Computed values

tetragonal W$_3$Al$_2$V (space group P4/mmm) / vdW-DF3-opt2 / density of electronic states g(E) within roughly 0.2 eV on either side of the Fermi level: 0.730 states/eV per atom
monoclinic Bi$_2$In$_4$Sr (space group C2/m), at the lattice parameters of BaIn$_4$Bi$_2$ / HSE06 / density of electronic states g(E) within roughly 0.2 eV on either side of the Fermi level: 0.434 states/eV per atom
Cu2ZnPbS4 (space group I-4) / vdW-DF2 / density of electronic states g(E) within roughly 0.2 eV on either side of the Fermi level: 0.288 states/eV per atom
CdWN2 (space group P63/mmc) / LDA / density of electronic states g(E) within roughly 0.2 eV on either side of the Fermi level: 0.129 states/eV per atom
tetragonal CuInY (space group I4mm) / HSE12s / density of electronic states g(E) within roughly 0.2 eV on either side of the Fermi level: 0.456 states/eV per atom / mean carrier speed at the Fermi energy: 6.247 10⁵ m/s
orthorhombic Nb$_4$WTa (space group Cmmm) / HSE12s / density of electronic states g(E) within roughly 0.2 eV on either side of the Fermi level: 1.010 states/eV per atom
hexagonal HfSi$_2$ (space group P6$_4$22) / SCAN / density of electronic states g(E) within roughly 0.2 eV on either side of the Fermi level: 0.338 states/eV per atom
monoclinic PbPd$_5$ (space group C2/m) / HSE06 / density of electronic states g(E) within roughly 0.2 eV on either side of the Fermi level: 0.368 states/eV per atom
IrPtAl2 (space group P4/mmm) / optPBE-vdW / density of electronic states g(E) within roughly 0.2 eV on either side of the Fermi level: 0.226 states/eV per atom / mean carrier speed at the Fermi energy: 9.448 10⁵ m/s / Voigt–Reuss–Hill shear modulus: 87.70 GPa / VRH Young's modulus: 230.1 GPa / elastic stiffness coefficient c$_{11}$: 303.5 GPa / elastic stiffness coefficient c$_{12}$: 154.9 GPa
orthorhombic Y$_3$ZnN (space group Pmmm), at the lattice parameters of MgY$_3$N / PBEsol / density of electronic states g(E) within roughly 0.2 eV on either side of the Fermi level: 0.776 states/eV per atom / intraband plasma frequency ω$_p$ (isotropic average): 3.164 eV / (ρλ)_avg over directions: 18.77 10⁻¹⁶ Ω m²
trigonal Ti$_2$NbTaC$_2$ (space group P3m1), at the lattice parameters of TaNbMo$_2$C$_2$ / PBEsol / density of electronic states g(E) within roughly 0.2 eV on either side of the Fermi level: 0.937 states/eV per atom / intraband plasma frequency ω$_p$ (isotropic average): 4.252 eV / unscreened plasma energy in the basal plane: 4.302 eV / unscreened plasma frequency along c: 4.150 eV / (ρλ)_avg over directions: 8.466 10⁻¹⁶ Ω m² / ab-plane ρ × λ: 8.207 10⁻¹⁶ Ω m²
hexagonal RuCaAs (space group P$\bar{6}$m2) / PBEsol / density of electronic states g(E) within roughly 0.2 eV on either side of the Fermi level: 0.879 states/eV per atom / intraband plasma frequency ω$_p$ (isotropic average): 4.803 eV / unscreened plasma energy in the basal plane: 5.598 eV / unscreened plasma frequency along c: 2.555 eV / (ρλ)_avg over directions: 10.70 10⁻¹⁶ Ω m² / ab-plane ρ × λ: 8.347 10⁻¹⁶ Ω m²
trigonal Al$_2$CuTi$_3$ (space group P3m1) / AM05 / density of electronic states g(E) within roughly 0.2 eV on either side of the Fermi level: 0.979 states/eV per atom
monoclinic ordered Sn$_{0.25}$Si$_{0.25}$Ge$_{0.5}$ (space group Pm), +2% strain applied along the [010] axis / r²SCAN / density of electronic states g(E) within roughly 0.2 eV on either side of the Fermi level: 0.024 states/eV per atom / strain energy per atom: 3.409 meV atom⁻¹ / uniaxial stress (tension positive): 2.139 GPa
orthorhombic PdTeSe (space group Pmn2$_1$) / r²SCAN+SOC / density of electronic states g(E) within roughly 0.2 eV on either side of the Fermi level: 0.494 states/eV per atom
tetragonal Al$_5$Pd$_4$Ni (space group P4/mmm), at the lattice parameters of NiCu$_4$Al$_5$ / LDA / density of electronic states g(E) within roughly 0.2 eV on either side of the Fermi level: 0.315 states/eV per atom